[HSE06-D3(BJ) on r2SCAN+rVV10 geometries] single H2O molecule + free-standing monolayer h-BN with a 4-atom pore (an N and its three first neighbours missing) and 6 rim atoms each terminated by one H, at the top of the permeation barrier: calculated gap between the filled and empty levels at Γ (in a periodic sheet of 74 atoms) = 5.48 eV
[HSE06-D3(BJ) on r2SCAN+rVV10 geometries] one Kr atom on free-standing monolayer h-BN with a 13-atom hole (the three rings about one B) whose 9 rim atoms each carry one H, at the bottom of the physisorption potential well: calculated gap between the filled and empty levels at Γ (in a periodic sheet of 92 atoms) = 5.67 eV
[HSE06-D3(BJ) on r2SCAN+rVV10 geometries] one Si atom on free-standing monolayer 1H-MoS2 with two S vacancies, one in each face and as close as they can be, at its landing site (remark: bonds of the sheet break open): calculated gap between the filled and empty levels at Γ (in a periodic sheet of 79 atoms) = 1.63 eV
[HSE06-D3(BJ) on r2SCAN+rVV10 geometries] one Ne atom on free-standing monolayer 1H-WS2 with a vacancy of one W and three of its S neighbours (cut from the upper face), physisorbed on the top face, at its minimum (remark: the defect has reconstructed, with an atom moved to another site): calculated gap between the filled and empty levels at Γ (in a periodic sheet of 77 atoms) = 1.39 eV